Ga dangling bond back-bonded to three N atoms near the interface of Si3N4 on the polar faces of GaN, 0.6 Å into the GaN from interface 1, the Ga face, (0001), of GaN against Si3N4, total charge +1, reaction: Ga-H + H on an anion → bare Ga + H2
functional: HSE
remark: one path at one site in one model; not checked against measurements
initial-state energy relative to an isolated neutral dangling bond, gas-phase H2 and a hole at the valence-band maximum of GaN: -3.53 eV
E(TS) − E(neutral DB) − E(H2, gas) − E(hole at GaN VBM): -2.17 eV
E_final − [E(isolated DB⁰) + E(H2, gas) + E(h⁺ at GaN VBM)]: -2.53 eV